HSE06 on r2SCAN geometries run on low-density amorphous InGaZnO4 (5.24 g/cm³), O atom (bonded to 2 In and 1 Ga; 3.13 Å from the defect) at an O vacancy (charge 0; the missing O was bonded to 1 In, 1 Ga and 1 Zn; nearest metals Ga at 1.4 Å, Zn at 1.8 Å, In at 2.2 Å, Zn at 3.0 Å and In at 3.5 Å) (remark: such values missed their lab check; a learned potential made the glass) finished: quadrupole coupling C_Q of ¹⁷O = 5.91 MHz
r2SCAN with semicore states run on amorphous-phase In2O3, O atom (bonded to 4 In at 2.08 to 2.40 Å), defect-free, quenched sample 1 (remark: such values missed their lab check; a learned potential made the glass) finished: quadrupole coupling C_Q of ¹⁷O = 4.01 MHz
r2SCAN with semicore states run on amorphous-phase Ga2O3, O atom (bonded to 3 Ga at 1.83 to 1.96 Å), defect-free, quenched sample 1 (remark: such values missed their lab check; a learned potential made the glass) finished: quadrupole coupling C_Q of ¹⁷O = 5.75 MHz
HSE06 on r2SCAN geometries run on amorphous indium gallium oxide with an atomic In:Ga ratio of 2:1, O atom (bonded to 3 In and 1 Ga; 3.88 Å from the defect) at an O vacancy holding two H (charge 0; as two H on metals; the missing O was bonded to 4 In; nearest metals In at 2.1 Å, In at 2.2 Å, In at 2.6 Å, In at 2.6 Å and In at 3.5 Å) (remark: such values missed their lab check; a learned potential made the glass) finished: quadrupole coupling C_Q of ¹⁷O = -1.74 MHz
r2SCAN with semicore states run on amorphous In-Ga-Zn oxide (In:Ga:Zn = 2:2:1), O atom (bonded to 1 In, 1 Ga and 1 Zn at 1.83 to 2.18 Å), defect-free, quenched sample 1 (remark: such values missed their lab check; a learned potential made the glass) finished: quadrupole coupling C_Q of ¹⁷O = -4.64 MHz
HSE06 on r2SCAN geometries run on amorphous In-Ga oxide (In:Ga = 3:1), O atom (bonded to 3 In; to 4 In without the defect; 3.50 Å from the defect) at interstitial H (charge +1; as a hydroxyl; nearest metals In at 2.7 Å, In at 2.8 Å, In at 2.8 Å, In at 3.0 Å and In at 3.0 Å) (remark: such values missed their lab check; a learned potential made the glass; includes a lasting rearrangement of the glass) finished: quadrupole coupling C_Q of ¹⁷O = -3.89 MHz
HSE06 on r2SCAN geometries run on a-In–Ga–Zn–O with cation ratio In:Ga:Zn = 1:2:1, O atom (bonded to 1 In, 2 Ga and 1 Zn; 3.71 Å from the defect) at an O vacancy holding one H (charge -1; as H on metal; the missing O was bonded to 1 In, 2 Ga and 1 Zn; nearest metals Ga at 1.8 Å, In at 2.0 Å, In at 2.2 Å, Zn at 2.5 Å and In at 3.2 Å) (remark: such values missed their lab check; a learned potential made the glass; the structure isn't a minimum in HSE06; metals trap two of the electrons, and in HSE06 such forms are almost never as stable as charge +1) finished: quadrupole coupling C_Q of ¹⁷O = 4.30 MHz
HSE06 on r2SCAN geometries run on a-In–Ga–Zn–O with cation ratio In:Ga:Zn = 5:1:6, O atom (bonded to 1 Ga and 3 Zn at 1.87 to 2.14 Å), defect-free, quenched sample 3 (remark: such values missed their lab check; a learned potential made the glass; the sign means little, as η is near 1) finished: quadrupole coupling C_Q of ¹⁷O = 4.71 MHz